Simulation summary

Calculations on C diffusion along the Σ11 (332)[1-10] symmetric tilt grain boundary in fcc Cu with RPBE (remark: the same calculation in r2SCAN missed its lab check) yield a segregation energy from its most stable site in bulk Cu (negative if bound) of -0.64 eV.

Calculations on Al diffusion along the coincidence interface of Cu(001) with TiN(001) (matched at 13:9 surface cells, rotated by 33.7°, TiN strained by 1.5% and 1.5%) with r2SCAN (remark: this method missed its lab check; an idealized interface) yield a segregation energy from its most stable site in bulk Cu (negative if bound) of -0.21 eV.

With RPBE, we obtain for diffusion of Mg along the Cu(111)–α-Al2O3(0001) coincidence boundary, Al2O3 being Al-terminated (near-coincidence 13:4 cell, rotated through 13.9°, Al2O3 layer under -4.2% and -4.2% in-plane strain) (remark: the same calculation in r2SCAN missed its lab check; an idealized interface; metastable, as the host can rebuild around the defect; the cell's two interfaces act on each other across the thin layer) a segregation energy from its most stable site in bulk Cu (negative if bound) of -2.08 eV.

With PBEsol, we obtain for Co diffusion along the coincidence interface of Cu(111) with Al-terminated wurtzite AlN(0001) (matched at 13:9 surface cells, rotated by 13.9°, AlN strained by -2.2% and -2.2%) (remark: the same calculation in r2SCAN missed its lab check; an idealized interface) a segregation energy from its most stable site in bulk Cu (negative if bound) of -0.08 eV.